Calculated properties

Calculations on La10Sn3Sb3 (space group P-62m) with r²SCAN-L yield an electronic DOS in a window of about ±0.4 eV centered on the Fermi energy of 1.036 states/eV per atom.
Calculations on TaTiMo₂Al₁₂ (space group I4/mmm, tetragonal) with DFT-PBEsol yield an electronic DOS in a window of about ±0.4 eV centered on the Fermi energy of 0.388 states/eV per atom.
With DFT-PBEsol, we obtain for Cr₃Co (space group Cmcm, orthorhombic) (remark: doubtful) an a of 5.591 Å, a b-axis length of 7.983 Å, a lattice parameter c of 3.983 Å, a volumetric mass density of 8.031 g/cc, an average distance from each atom to its closest neighbor of 2.420 Å and a shortest nearest-neighbor distance of 2.419 Å.
Calculations on Y₄CoNi₂Ga (space group Pmm2, orthorhombic) with HSEsol (remark: doubtful: it includes the strain energy of another functional's geometry) yield a mixing enthalpy with respect to Pmm2 Y₄Co₃Ga and Pmm2 Y₄Ni₃Ga of 63.34 meV/atom.